DFT results

trigonal PtNi₂Cu₃ in No. 156, (112̄0) surface plane, 7.8 Å slab; HISS (remark: doubtful: the run may have ended in a false, metastable or unconverged electronic or spin state); average DOS within approximately ±0.2 eV of the Fermi level: 0.228 states/eV per atom; spin polarization P close to the Fermi level: -2.83 %
Cr4Fe in C2/m, (100) surface, 11.5 Å film; DFT-r2SCAN (remark: doubtful); average DOS within approximately ±0.2 eV of the Fermi level: 0.829 states/eV per atom; spin polarization P close to the Fermi level: 3.43 %; maximum spin magnetic moment on a single atom: 2.823 μB
tetragonal CrNi₂ in No. 139, (001) surface plane, 5.3 Å slab; MVS; average DOS within approximately ±0.2 eV of the Fermi level: 1.410 states/eV per atom
orthorhombic TiTaPtAl₃ in No. 38, (010) surface plane, 11.6 Å slab; TASK; average DOS within approximately ±0.2 eV of the Fermi level: 0.460 states/eV per atom
RhNi2Te6 in P-31m, (10-10) surface, 17.5 Å film; vdW-DF3-opt1; average DOS within approximately ±0.2 eV of the Fermi level: 0.561 states/eV per atom
cubic Mg₆In₂N in No. 225; DFT (LDA); average DOS within approximately ±0.2 eV of the Fermi level: 0.439 states/eV per atom
hexagonal Ti₃Ni₃GeSi₂ in No. 189, (101̄0) surface plane, 15.8 Å slab; DFT-PBEsol; average DOS within approximately ±0.2 eV of the Fermi level: 0.750 states/eV per atom
LaPdMnGe2 in I-4m2, (100) surface, 8.5 Å film; HISS; average DOS within approximately ±0.2 eV of the Fermi level: 0.307 states/eV per atom; spin polarization P close to the Fermi level: 53.96 %; maximum spin magnetic moment on a single atom: 4.272 μB
orthorhombic V₁₁Ru in No. 71, (001) surface plane, 6.2 Å slab; DFT-r2SCAN; average DOS within approximately ±0.2 eV of the Fermi level: 1.377 states/eV per atom
tetragonal IrB in No. 129; DFT-PBEsol; average DOS within approximately ±0.2 eV of the Fermi level: 0.326 states/eV per atom; average Fermi velocity: 5.270 10⁵ m/s
CrMnCoSi in F-43m, (110) surface, 5.9 Å film; DFT-r2SCAN; average DOS within approximately ±0.2 eV of the Fermi level: 0.410 states/eV per atom; spin polarization P close to the Fermi level: 29.65 %; maximum spin magnetic moment on a single atom: 4.139 μB
orthorhombic Zr₃CoGe₂ in No. 62, (001) surface plane, 10.4 Å slab; HSE12; average DOS within approximately ±0.2 eV of the Fermi level: 0.478 states/eV per atom
CaZn2GaAl in I-4m2, (100) surface, 8.1 Å film; DFT-HSE06 (remark: doubtful); average DOS within approximately ±0.2 eV of the Fermi level: 0.334 states/eV per atom
rhombohedral BaRh₂Sb in No. 166, (112̄0) surface plane, 4.5 Å slab; v2-sregTM; average DOS within approximately ±0.2 eV of the Fermi level: 0.918 states/eV per atom
Y5CS5 in C2/m, (100) surface, 11.5 Å film; DFT-PBEsol; average DOS within approximately ±0.2 eV of the Fermi level: 0.202 states/eV per atom
hexagonal C40 TiSi₂, (0001) surface plane, 10.9 Å slab; DFT-r2SCAN; average DOS within approximately ±0.2 eV of the Fermi level: 0.421 states/eV per atom
monoclinic ZrGa₂Al₃ in No. 15, (001) surface plane, 3.9 Å slab; DFT-PBEsol; average DOS within approximately ±0.2 eV of the Fermi level: 0.424 states/eV per atom
NbRuCo in P63/mmc; DFT-HSE06; average DOS within approximately ±0.2 eV of the Fermi level: 0.489 states/eV per atom
triclinic Ag₄Cu₅ in No. 2, (001) surface plane, 17.5 Å slab; DFT-r2SCAN; average DOS within approximately ±0.2 eV of the Fermi level: 0.289 states/eV per atom
NbRhAu in I4mm, (110) surface, 7.1 Å film; DFT (LDA); average DOS within approximately ±0.2 eV of the Fermi level: 0.803 states/eV per atom
cubic VCr in No. 227, (111) surface plane, 16.6 Å slab; MS-B86bl; average DOS within approximately ±0.2 eV of the Fermi level: 0.909 states/eV per atom
rhombohedral TaNb₂WC₄ in No. 160, (112̄0) surface plane, 6.3 Å slab; DFT-r2SCAN; average DOS within approximately ±0.2 eV of the Fermi level: 0.443 states/eV per atom
tetragonal V₃W₂Al in No. 123, (101) surface plane, 11.7 Å slab; OFR2; average DOS within approximately ±0.2 eV of the Fermi level: 0.912 states/eV per atom
rhombohedral Mg₃Hf₂ in No. 166, (112̄0) surface plane, 9.5 Å slab; DFT-r2SCAN; average DOS within approximately ±0.2 eV of the Fermi level: 0.703 states/eV per atom